compound; case; functional; remark; result
dissociative ionization of gas-phase Zr(O)H2 by electron impact to give Zr(O)H⁺ + H + 2e⁻; -; ωB97M-V//ωB97X-D3(BJ); not checked against measurements; 0 K thermochemical threshold energy 9.97 eV
dissociation of SeOBr into SeO and Br in the gas phase; -; B2GP-PLYP-D3(BJ)//ωB97X-D3(BJ); not checked against measurements; dissociation energy at 0 K 1.68 eV
a shorted capacitor of polar (Pca21) Hf0.5Zr0.5O2 (111) between Rh(111) electrodes; 6 cation planes thick, ordered alloy, fcc Rh strained to fit the film, abrupt single-domain model, polarization counted from cubic fluorite, polarized from bottom to top, with one O vacancy just under cation plane 3 from the bottom (by its place in the cubic fluorite), on a site that is fourfold in the bulk, one per 45 Å², neutral cell, planes counted from the interface that the polarization points away from; r²SCAN+rVV10; not checked against measurements; "PDOS of cation plane 1 at the Fermi level 0.059 per eV per cation; PDOS of cation plane 2 at the Fermi level 0.091 per eV per cation; PDOS of cation plane 3 at the Fermi level 0.42 per eV per cation; PDOS of cation plane 4 at the Fermi level 0.012 per eV per cation; PDOS of cation plane 5 at the Fermi level 0.0050 per eV per cation; PDOS of cation plane 6 at the Fermi level 0.082 per eV per cation"
beta-Si3N4; B_i diffusion, path: the lowest for long-range travel along one line, charge -1; DFT-PBEsol; not checked against measurements; migration energy barrier 0.95 eV
gaseous ReF5⁺; doublet, cation of: rhenium pentafluoride; ωB97X-D3(BJ); -; "ZPE 0.336 eV; lowest harmonic wavenumber ν̃_min 38 cm⁻¹; harmonic wavenumber of the highest-frequency mode 848 cm⁻¹"
the reaction MoH2Cp2* → MoH2(cyclo[CCHCHCHCH])(Cp)* + H* on Si-terminated tetragonal MoSi2(112) precovered with 15.7 Si per nm²; 1.65 nm² cell; harmonic transition-state theory on RPBE//rev-vdW-DF2; "the barrier may be far too high, as the path may not begin at the reactant's lowest pose; the surface itself rearranges; the layer rearranges into a lower form than its reference; the search may have missed a lower arrangement of the layer; the layer is metastable; may be too fast, as any rise to the separated fragments isn't counted"; log10 of the reactive sticking coefficient at 300 °C -18.1
V_Si on Si-terminated C49-ZrSi2(021); without surface reconstruction; DFT-PBEsol; "the same calculation in r2SCAN missed its lab check on pure metals' adatoms; another, rearranged cut of this plane is lower; this ideal face wouldn't be stable in equilibrium"; "activation energy for migration along [100] 0.97 eV; Ea of diffusion ∥ [100], formation energy included, stoichiometric crystal at 300 °C 1.48 eV; saddle-point energy for migration along [100] relative to the path's lowest metastable state 0.81 eV; migration barrier perpendicular to [100] 1.95 eV; diffusion activation energy Q = E_f + Em across [100], stoichiometric crystal at 300 °C 2.46 eV"
bare Mo(110); "reaction Mo(cht)(CO)3 → Mo(cht)(CO)2* + CO* (Mo(cht)(CO)3 = tricarbonyl(cycloheptatriene)molybdenum) at a full inhibitor layer of 3-hexyne (bound by hexyne → C6H9* + ½ H2; 3.3 per nm²), less one molecule per cell,, 1.54 nm² cell, gas at 10 Pa"; transition-state theory on r²SCAN+rVV10; "not checked against measurements; a spectator ligand has slipped on or left its metal; from a constrained structure, not a true saddle; with estimated vibrations"; "lg(r_net / s⁻¹) per site, competing pathways excluded, T = 150 °C 4.2; lg(r_net / s⁻¹) per site, competing pathways excluded, T = 250 °C 4.1; lg(r_net / s⁻¹) per site, competing pathways excluded, T = 350 °C 4.1"
In-Zn-O in the amorphous phase (In:Zn at. ratio 1:5); Zn atom (bonded to 5 O at 1.96 to 2.20 Å), pristine structure from quench run 2; r²SCAN with semicore states; "such values missed their lab check; a learned potential made the glass"; ⁶⁷Zn NQCC (C_Q) 17.8 MHz
otherwise H-terminated 4H-SiC(000-1) with bilayer steps; "reaction SiH3* → SiH2* + H* (decomposition of an adsorbed fragment; the group's H moves to a surface Si atom that is two bonds from its site) at two neighbouring atoms of a step's edge (Si-SiH3 and bare Si), 2.62 nm² simulation cell"; HSE06-D3(BJ)//r²SCAN+rVV10; r2SCAN+rVV10 missed its lab check on barriers; "forward reaction barrier, Ea,fwd 0.50 eV; ΔE‡_rev 0.67 eV"
AlH(CH3)Br* → Al(CH3)Br* + H* on the Al-terminated Al3Ta(110) surface; -; harmonic transition-state theory on r²SCAN+rVV10//rev-vdW-DF2; the same calculation in rev-vdW-DF2 missed its lab check on barriers; "log10 of the rate constant of the forward reaction in s⁻¹ at 200 °C 6.3; log10 of the rate constant of the forward reaction in s⁻¹ at 300 °C 7.7; log10 of the rate constant of the forward reaction in s⁻¹ at 400 °C 8.6; log10 of the reactive sticking coefficient at 300 °C 0.0"
B-Ta2O5; Nb-on-Ta substitution; DFT (r2SCAN); -; "r_min(Nb–O), charge state q = -1 1.83 Å; Nb off-site displacement, q = -1 0.02 Å"
gas-phase dissociative ionization e⁻ + Mn(iPr-amd) → Mn⁺ + iPr-amd + 2 e⁻; iPr-amd: N,N'-diisopropylacetamidinato; ωB97M-V//ωB97X-D3(BJ); not checked against measurements; 0 K thermochemical threshold energy 10.11 eV
(Mg_Al + Hf_Al) pair at the 180° (11-20) DW in wz-AlN; IDB in the armchair configuration, complex in the 0 charge state occupying (0.333, 0.667, 0) and (-0.667, -0.333, 0) of the nonpolar parent structure, one every 107 Å² of wall; r²SCAN on r²SCAN+rVV10 geometries; not checked against measurements; "domain-wall binding energy of the defect (positive = bound) -0.009 eV; absolute difference in defect energy between the two domains 0.000 eV"
one Cr atom on suspended single-layer 1T-PtS2 with a closest-spaced pair of V_S, one per face; adatom at its adsorption site, supercell with 46 sheet atoms; HSE06+rVV10 on r²SCAN+rVV10 geometries; -; "energy of the highest occupied state referenced to the atom-side vacuum level -5.98 eV; E_LUMO − E_vac (atom side) -5.12 eV"
reaction Ta((CH3)3CN)(N(CH3)2)2(NH3)* → Ta((CH3)3CN)(HN(CH3)2)(N(CH3)2)(NH2)* on N-terminated ε-TaN(10-11); -; harmonic transition-state theory on optB88-vdW//rev-vdW-DF2; the same calculation in rev-vdW-DF2 missed its lab check on barriers; "log10 of the rate constant of the forward reaction in s⁻¹ at 200 °C 6.3; log10 of the rate constant of the forward reaction in s⁻¹ at 300 °C 7.5; log10 of the rate constant of the forward reaction in s⁻¹ at 400 °C 8.3; log₁₀ of the backward rate constant kb (s⁻¹) at 300 °C 5.4"